Calculated properties

formula	space group	theory	E_f [eV/atom]
Fe2CoGe	F-43m	AM05	-0.2